With PBE, we obtain for Zr2VRu3Si3 [Amm2] (+3.6% shear strain between [100] and [010]) a D(E) averaged from about 0.2 eV below to about 0.2 eV above E_F of 0.623 states/eV per atom, a spin polarization P close to the Fermi level of 21.62 %, a strain energy of 7.502 meV atom⁻¹ and a τ of 4.366 GPa.
With PBE, we obtain for VGe2Sb [R3m] (+3.6% biaxial strain in the (0001) plane) a D(E) averaged from about 0.2 eV below to about 0.2 eV above E_F of 0.937 states/eV per atom, an average v_F of 2.290 10⁵ m/s, a strain energy of 15.11 meV atom⁻¹ and an average in-plane stress (σ_xx + σ_yy)/2 (tensile > 0) of 3.065 GPa.
Calculations on CoCuTi₂ [P2₁/m, no. 11] with LDA yield a D(E) averaged from about 0.2 eV below to about 0.2 eV above E_F of 1.007 states/eV per atom.
Calculations on a two-dimensional structure of Se₄TaZr with LDA yield a D(E) averaged from about 0.2 eV below to about 0.2 eV above E_F of 0.363 states/eV per atom.
With SCAN, we obtain for CoRu [R-3m, no. 166] (remark: not the ground state) a D(E) averaged from about 0.2 eV below to about 0.2 eV above E_F of 1.073 states/eV per atom and an average v_F of 4.521 10⁵ m/s.
With PBE, we obtain for BaO₆Ru₂Sr [Fm-3m, no. 225] a D(E) averaged from about 0.2 eV below to about 0.2 eV above E_F of 0.493 states/eV per atom, a spin polarization P close to the Fermi level of 1.69 % and a maximum spin magnetic moment on a single atom of 0.963 Bohr magnetons.
With LAK, we obtain for GeSi₃Ti₄ [P2/m, no. 10] (at p = 15 GPa) a D(E) averaged from about 0.2 eV below to about 0.2 eV above E_F of 0.480 states/eV per atom.
With LDA, we obtain for MoS₃SeSn [P3m1, no. 156] a D(E) averaged from about 0.2 eV below to about 0.2 eV above E_F of 0.296 states/eV per atom.
Calculations on AlPt₃ [Pm-3m, no. 221] (+1.5% [110] uniaxial strain) with RPBE yield a D(E) averaged from about 0.2 eV below to about 0.2 eV above E_F of 0.674 states/eV per atom and an average v_F of 3.871 10⁵ m/s.
With r²SCAN, we obtain for AlNb [Cmmm, no. 65] a D(E) averaged from about 0.2 eV below to about 0.2 eV above E_F of 0.409 states/eV per atom.
Calculations on hcp Rh (at p = 3 GPa) with rSCAN yield a D(E) averaged from about 0.2 eV below to about 0.2 eV above E_F of 1.638 states/eV per atom and an average v_F of 3.899 10⁵ m/s.
With PBEsol, we obtain for TiCoAgAl [P4mm] (-2.4% biaxial strain in the (001) plane) a D(E) averaged from about 0.2 eV below to about 0.2 eV above E_F of 0.865 states/eV per atom, a strain energy of 6.324 meV atom⁻¹ and an average in-plane stress (σ_xx + σ_yy)/2 (tensile > 0) of -3.217 GPa.
Calculations on NbVW₂ [P2/m, no. 10] with PBEsol yield a D(E) averaged from about 0.2 eV below to about 0.2 eV above E_F of 0.811 states/eV per atom and an average v_F of 4.784 10⁵ m/s.
With LDA, we obtain for C₃HfTa₂ [P-3m1, no. 164] a D(E) averaged from about 0.2 eV below to about 0.2 eV above E_F of 0.277 states/eV per atom.
Calculations on NbReSi [P-62m, no. 189] with LDA yield a D(E) averaged from about 0.2 eV below to about 0.2 eV above E_F of 0.704 states/eV per atom.
Calculations on GeRu₂Si [P4/mmm, no. 123] with r²SCAN yield a D(E) averaged from about 0.2 eV below to about 0.2 eV above E_F of 0.139 states/eV per atom.